First-principles data

Calculations on Ti2VMoC4 in P2/m, No. 10 with PET-MAD-S 1.6 (machine-learned potential) yield a volume per atom of 10 Å^3/atom. With r2SCAN+D3(BJ)-ATM, we obtain for Mg3In2O6 in R3m a volume per atom of 13 Å^3/atom. With GGA-PBEsol, we obtain for BaPbHgO2Br2 in Cm, No. 8 a volume per atom of 24 Å^3/atom. With r²SCAN, we obtain for TiW6Ga in Amm2, No. 38 a volume per atom of 16 Å^3/atom.